Computed values

| compound | space group | case | theory | remark | result |
|---|---|---|---|---|---|
| the reaction Hf(NH)Br* → Hf(HBr)N* on Hf/N-terminated HfN(100) | - | - | RPBE//rev-vdW-DF2 | the path's real top is probably higher; only an estimate, as no saddle converged | intrinsic activation energy of the surface step, from the adsorbed reactant 3.15 eV |
| GeS2 in the amorphous state | - | reaction S-S + NH3 → S-NH2 + H-S of one molecule with one S-S bond, at one 2.05 Å bond picked for a low transition state and for a low product, with the attacked S bonded to 1 S and 1 Ge, and the leaving S to 1 S and 1 Ge at an angle of 104° to the bond | rev-vdW-DF2 on r2SCAN+rVV10 geometries | barely checked against measurements; a learned potential made the glass; other bonds change too; probably about 0.2 eV too low, to judge by coupled cluster on molecules | ETS (vs. free gas + empty glass) 0.51 eV |
| Cu | Fm-3m | cleavage through a sheet of Bi on Cu sites in the (111) plane, 6.03 Bi per nm² or 1 per 3 primitive cells of the plane, neutral cell, cut between atomic planes 2.06 Å apart | PBEsol on rescaled r2SCAN geometries | not checked against measurements; the guests by themselves already part the crystal | change in rigid work of separation per Bi atom relative to the pure crystal -2.18 eV; ideal cleavage strength (rigid separation, estimated at the opening where the r2SCAN stress peaks) 7.52 GPa; relative shift of the maximum traction from the pure-crystal value, estimated at the opening of maximum traction in r2SCAN -68.3 % |
| RuAl | Pm-3m, no. 221 | substitutional Ti-Ti pair on Al sites, CsCl structure type, 108-site cell, separated by 5.20 Å (5.17 Å between the unrelaxed lattice sites), 1 common host neighbour(s) | PBEsol on rescaled r2SCAN geometries | not checked against measurements | E_bind (> 0 attractive, < 0 repulsive) -0.033 eV |
| β-Si3N4(0001) with 6.0 NH2 and 6.0 NH per nm² | - | etch step (*N)2SiF2 + HF(g) + HF(g) → (*N)SiF3 + *NH + HF(g) (HF breaking the Si-N back bond, with a second HF as the proton's relay; once the site has reacted with 1 HF; the site also has a dative bond to *NH2), 1.50 nm² cell | RPBE//r2SCAN+rVV10 | not checked against measurements; a proton is already shared or passed in the adsorbed state | total co-adsorption energy of the two molecules in the initial state, negative for binding -1.00 eV |
| (101) surface of α-cristobalite SiO2 with 4.9 Q³ silanols/nm² | - | band of the Zr-N stretch of N bonded to two C and Zr (mixed with the skeletal bend at N bonded to two C and Zr; the lower in wavenumber of 2 such; one mode per cell) at the reacting site after the step O-SiMe3* + ZrCp(NMe2)3 → O-Zr(C5H5)(NMe2)2* + SiMe3(NMe2) (earlier: SiMe3(NMe2) binds at O-H and loses NMe2 as HNMe2), 1.6 nm² surface cell | r2SCAN+rVV10 | such values missed their lab check in r2SCAN+rVV10; the product may have lower forms | harmonic normal-mode frequency 499 cm-1; vibrational wavenumber in the harmonic approximation with hydrogen exchanged for deuterium 442 cm-1 |
| Cl-terminated Ge(100)-(2×1) (one Cl per dimer atom) | - | etch step (*Ge)2GeCl2 + HF(g) → (*Ge)GeCl2F + *GeH (HF breaking the Ge-Ge back bond; once the site has reacted with 1 Cl2), cell area 1.28 nm² | HSE06-D3(BJ)//r2SCAN+rVV10 | includes the strain of a crowded layer; its k-points omit Γ, so the gap may be too wide | calculated thin-slab bandgap (before the etch step, surface states included) 1.66 eV; position of the slab's highest filled level prior to reaction, with the vacuum level set to zero -6.68 eV; E_LUMO − E_vac of the slab before reaction -5.02 eV; calculated HOMO–LUMO gap of the thin slab with the reaction products adsorbed, including surface states 1.79 eV |
| anatase (TiO2) | - | Al_Ti-Y_Ti complex, charge -1, spin 1/2, about Cs symmetry, nucleus: O with 1 Al at 1.89 Å and 2 Ti at 1.89 to 1.99 Å, 2.64 Å from the atom with the most spin, mean of 2 alike | DFT-HSE06 | this charge is never the stable one | ¹⁷O HFC principal value Aii (lowest in magnitude) -3.43 MHz; principal component of A(¹⁷O) with the second-largest magnitude -3.52 MHz; principal component of A(¹⁷O) with the largest absolute value -20.3 MHz; core correction A1c to the ¹⁷O Fermi-contact hyperfine coupling 4.48 MHz |
| α-PbO2-type TiO2 with 4 P for Ti and 1 Ti vacancy in 12 formula units | - | relaxed to zero stress, lowest-energy configuration sampled, SG P1 | r2SCAN+rVV10 | not checked against measurements; the α-PbO2-type cell is probably only metastable; the α-PbO2-type cell is partly reconstructed; the α-PbO2-type cell's phonons weren't tested | smallest lattice constant 4.735 Å; intermediate lattice parameter 5.376 Å; max(a, b, c) 5.600 Å; unit-cell volume per formula unit (V/Z) 34.65 Å^3; max. displacement from ideal site 1.58 Å |
| α-Al2O3 | R-3c | N on O's site next to Zn on Al's site, charge 0, spin 1, about C1 symmetry, nucleus: N with 3 Al at 1.90 to 2.23 Å and 1 Zn at 2.28 Å, part of the defect and with the most spin | r2SCAN on HSE06 geometries | in a test radical the isotropic part was over 25% off the all-electron value | ¹⁴N isotropic hyperfine coupling constant 37.8 MHz; dipolar hyperfine coupling T of ¹⁴N (A∥ = A_iso + 2T) -19.0 MHz |
| gas-phase dissociation AsMe2(SiMe3)⁺ → AsMe2 + SiMe3⁺ | - | - | ωB97M-V//ωB97X-D3(BJ) | not checked against measurements | D(0 K) 1.62 eV |
| GeSe2 in the amorphous state | - | one He atom | transition-state theory on PBE0-D3(BJ) on r2SCAN+rVV10 geometries | not checked against measurements; a learned potential made the glass; uncertain by an order of magnitude or more; a real film may be far more permeable | log10 of the permeation coefficient in mol/(m·s·Pa) (low-pressure limit, 25 °C, median of 5 cells) -17.8; log10 of the permeation coefficient in mol/(m·s·Pa) (low-pressure limit, 200 °C, median of 5 cells) -16.1; log10 of the permeation coefficient in mol/(m·s·Pa) (low-pressure limit, 400 °C, median of 5 cells) -15.1 |
| Bi diffusion along the coincidence interface of Cu(111) with bcc Ta(110) | - | matched at 14:10 surface cells, rotated by 10.2°, Ta strained by 3.1% and -2.7% | RPBE | the same calculation in r2SCAN missed its lab check; an idealized interface | Arrhenius activation energy for diffusion along [-101], including any point-defect formation term 1.31 eV; Arrhenius activation energy for diffusion along [1-21], including any point-defect formation term 1.31 eV; activation energy difference relative to bulk diffusion, along the easiest direction 0.04 eV; activation energy of the triple product sδD_gb minus that of bulk diffusion (easiest direction) -0.59 eV |
| freestanding (111)-oriented HfO2 thin film 6 cation layers thick, cut from the ferroelectric orthorhombic Pca2_1 phase | - | polar c axis, 1×2 supercell, 2 OH⁻ adsorbed on the positive surface and as many H⁺ on the negative, 2 Al substituting for Hf and 1 O vacancy, all per 90 Å² cell, dopants in the central layers | r2SCAN+rVV10 | not checked against measurements; sensitive to the arrangement of H; its sign can depend on which middle layer the dopants took | doping-induced change in the vacuum level difference (positive polar surface minus negative polar surface) 0.08 eV |
| Si(110)/SiO2/HfO2 stack | - | O atom (bonded to 2 Si at 1.57 to 1.59 Å with an angle of 161°; 2.3 Å from the defect's centre; 0.2 Å into the amorphous HfO2 from the SiO2/HfO2 interface nearest the channel's lower face) at interstitial H (charge -1; 0.3 Å into the amorphous HfO2 from the SiO2/HfO2 interface nearest the channel's lower face) in a stack | r2SCAN ΔSCF on HSE06 geometries | atoms' shifts narrowly missed their lab check; one small model of the interface; includes this model's interface dipole | O 1s binding energy shift with respect to the average peak position within the amorphous SiO2 on top of the channel without the defect -0.93 eV |
| amorphous HfO2 on an amorphous In2O3 substrate | - | interstitial H (charge +1; 1.0 Å into the amorphous In2O3 from the interface; nearest its centre are H at 0.0 Å, O at 1.0 Å and O at 1.6 Å) in a stack | PBEsol on HSE06 geometries | atoms' shifts narrowly missed their lab check; one small model of the interface | defect-induced initial-state O 1s core-level shift for one atom 1.0 Å from the defect center 0.99 eV; defect-induced initial-state O 1s core-level shift for one atom 1.6 Å from the defect center 0.17 eV; defect-induced initial-state In 3d core-level shift for one atom 2.3 Å from the defect center 0.30 eV; defect-induced initial-state In 3d core-level shift for one atom 2.5 Å from the defect center 0.26 eV; defect-induced initial-state O 1s core-level shift for one atom 2.6 Å from the defect center 0.07 eV; defect-induced initial-state Hf 4f core-level shift for one atom 2.7 Å from the defect center 0.15 eV |
| amorphous In-Ga-Zn oxide (In:Ga:Zn = 5:1:3) | - | In atom (bonded to 5 O; 2.68 Å from the defect) at interstitial H (charge -1; as H on metal; nearest metals Zn at 1.7 Å, In at 1.9 Å, In at 2.7 Å, In at 3.3 Å and Ga at 3.3 Å) | HSE06 on r2SCAN geometries | such values missed their lab check, which had only other elements; a learned potential made the glass; usually not the lowest form at this charge | ¹¹⁵In C_Q 280 MHz |
| NbP | I4_1md, no. 109 | free-standing (112) slab, 0.66 nm thick,, [1-10] transport at 300 K, asymmetrically terminated film of 6 atomic planes, Nb-terminated top side decorated with ordered H adatoms at an areal density of 3.4 nm⁻² | PBEsol + non-self-consistent spin-orbit coupling on rescaled r2SCAN geometries | not checked against measurements; for the clean film: functionals differ widely on its moments | fraction of the adsorbate-free film's ballistic conductance along the same lattice direction 0.580 |
| thermal ALD of CuAl on Al/Cu-terminated η2-CuAl(001) (axes b < c < a) from Cu(acac)2, then AlH3(N(CH3)3) | - | doses: 10 Pa for 2 s then 100 Pa for 10 s, with 5 s purges, acac: acetylacetonate | a mean-field microkinetic model on RPBE//rev-vdW-DF2 (worse than guessing on published processes) | this model missed its lab check; growth from the precursor alone may be false; the precursor already loosens a ligand as it lands; the model has no sink for the precursor's carbon, so any that stays limits growth; saturation is unsure, as dense layers rebuild the surface; the cycles deposit an excess of the co-reactant's metal, off the film's composition, with solid Al2O3 favoured; the co-reactant alone keeps depositing its own metal; not yet steady | net growth per cycle of aluminum at a deposition temperature of 100 °C 1300 atoms/nm²; net growth per cycle of copper at a deposition temperature of 100 °C 0.66 atoms/nm²; net growth per cycle of aluminum at a deposition temperature of 200 °C 130000 atoms/nm²; net growth per cycle of copper at a deposition temperature of 200 °C 1.1 atoms/nm² |
| reactant complex (RC) for the addition reaction WO2Cl2 + HCOOH → WO(HCOO)(OH)Cl2 in the gas phase | - | S = 0 | ωB97X-D3(BJ) | - | ΔS(298 K, 1 bar) relative to separated reactants -170.2 J/(mol K); Hirshfeld charge of the first reactant fragment -0.12 e |
| hydrogen interstitial defect in a-Ga-Zn-O, Ga/Zn = 1/5 | - | site average | DD-PBE0 + transition-state theory with r2SCAN prefactors | a learned potential made the glass; not checked against measurements; a larger cell would probably lower r2SCAN's barrier at most sites | log10 rate constant (s⁻¹) at 100 °C for transfer of H from metal to oxygen forming OH, lowest-barrier path, charge state -1 -0.6 |
| Au | Fm-3m | Fe on Au's site at the 1/2⟨110⟩ 60° dislocation, Burgers vector 1/2⟨110⟩, line along ⟨110⟩, glide plane (111), one defect per 8.7 Å of line | r2SCAN on PBEsol geometries | this method missed its lab check in other metals | dislocation binding energy Eb (Eb > 0 means attraction) 0.06 eV |
| non-polar orthorhombic (Pbcn) ZrO2 with Se on 6.25% of the anion sites | - | no applied stress or strain, modeled with a Zr32O60Se4 cell | r2SCAN+rVV10 | - | cell volume normalised by the number of cation sites 37.96 Å^3 |
| 4H-SiC | P6_3mc, no. 186 | S_C-O_i complex, 4H polytype, charge 0, on the C site with 4 Si at 1.89 Å, atom: O with 3 Si at 1.74 to 1.77 Å, part of the defect | r2SCAN ΔSCF | such values missed their lab check | ΔEB(O 1s) relative to O_C (q = +2) -4.17 eV; initial-state O 1s binding-energy shift with respect to the O_C defect with charge +2 -4.90 eV; final-state contribution to the O 1s core-level shift relative to O on the C site in charge state +2 0.73 eV |
| ordered Hf0.5Zr0.5O2 | Pc, no. 7 | Al_Hf-W_Hf complex, polar orthorhombic phase, Hf and Zr in alternate (001) planes, charge 0, spin 1/2, about C1 symmetry, nucleus: O with 1 W at 2.04 Å, 2 Zr at 2.15 to 2.34 Å and 1 Hf at 2.31 Å, 2.04 Å from the atom with the most spin | DFT-HSE06 | - | isotropic hyperfine parameter a for ¹⁷O 0.30 MHz; axial component of the ¹⁷O hyperfine tensor, (A∥ − A_iso)/2 -5.21 MHz; nuclear quadrupole coupling constant of ¹⁷O -2.15 MHz; EFG asymmetry parameter η 0.64; spin-up minus spin-down electron count in the atom's Voronoi cell 0.041 electrons; site-projected net spin of p character (PAW sphere) 0.012 electrons |
| atomic O coadsorbed with 6.3 preadsorbed Br atoms per nm² on Mo(321) | - | supercell area of 1.11 nm² | rev-vdW-DF2 | this method missed its lab check on clean surfaces | E_f (vs. H2O(g), H2(g)) -1.40 eV; E_ads − E_ads(clean surface), positive if weaker 0.42 eV |
| Ge-doped AlP (F-43m, 7.6×10²⁰ cm⁻³, 3.12% of P sites substituted) | - | neutral dopant in a -43m configuration, repeated periodically, cell clamped at the dopant-free r2SCAN lattice, SO coupling ignored | TASK on r2SCAN geometries | not checked against measurements; another form is close in energy, and other methods may prefer it; its carriers are neither clearly free nor bound | total magnetic moment per dopant 0.99 Bohr magnetons; Ge local moment 0.19 Bohr magnetons; moment carried by the atoms neighbouring germanium 0.08 Bohr magnetons |
| amorphous Sc2O3 | - | one Kr atom, at one cell's bottleneck, in a ring of 5 Sc and 5 O atoms, centred 1.99 Å from the nearest atom of the undisturbed glass, closest contact Kr to O 2.43 Å | r2SCAN+rVV10 | not checked against measurements; a learned potential made the glass; bonds of the glass change; a lower path may be missing | permeation barrier (highest point on the lowest-barrier path through the glass, relative to the free gas) 5.64 eV; bottleneck energy of the easiest diffusion path through the glass, relative to the most stable site 2.98 eV; zero-point energy correction to the permeation barrier 0.03 eV |
| H-transfer step from adsorbed CHC(CF3)O to the Ir(100) surface, CHC(CF3)O* → CC(CF3)O* + H* | - | - | rev-vdW-DF2 | - | dTS(C-H), breaking bond 1.46 Å; magnitude of the imaginary vibrational wavenumber at the saddle point, slab kept rigid 744 cm-1; net atomic Bader charges summed over the adsorbate in the transition state -0.73 e; ZPE correction to Ea,fwd -0.16 eV |
| gaseous TaOBr2 | - | name: dibromooxotantalum | binary-encounter-Bethe (BEB) theory on G0W0 levels//ωB97X-D3(BJ) | not checked against measurements | total ionisation cross section σ_ion for 70 eV electrons 14.1 Å²; total ionisation cross section σ_ion for 100 eV electrons 13.5 Å²; total ionisation cross section σ_ion for 200 eV electrons 10.5 Å²; total ionisation cross section σ_ion for 500 eV electrons 6.10 Å²; total ionisation cross section σ_ion for 1000 eV electrons 3.68 Å² |
| monoclinic HfO2 | - | In_Hf-Nb_Hf complex, spin-polarized, total moment 1 μB at charge state -1 and 2 μB at charge state -2, not the lowest-energy structure but a metastable one at charge state -1 | HISS | the pair isn't bound at some charges; such values missed their lab check | E_rel (q = -1, from the q = -2 geometry) 1.01 eV; dimensionless Huang–Rhys coupling constant S for the defect relaxing in charge state -1 from its charge -2 geometry 17; effective phonon energy ħΩ in charge state -1, along the -1/-2 configuration coordinate 55 meV; E_rel (q = -2, from the q = -1 geometry) 0.99 eV; dimensionless Huang–Rhys coupling constant S for the defect relaxing in charge state -2 from its charge -1 geometry 17; effective phonon energy ħΩ in charge state -2, along the -1/-2 configuration coordinate 52 meV |
| diamond cubic Si | Fd-3m | Pt on Si's site next to interstitial Li, charge -1, spin 1, about Cs symmetry, nucleus: Si with 4 Si at 2.35 to 2.37 Å, 3.7 Å from the atom with the most spin, mean of 2 alike | PBEsol on HSE06 geometries | the ground state is unsure; sensitive to the k-mesh; rough, as it's sensitive to the k-mesh; the isotropic part lacks core polarization | isotropic part of the ²⁹Si hyperfine tensor -10.7 MHz; axial component b of the ²⁹Si hyperfine tensor (A∥ = a + 2b) -1.31 MHz |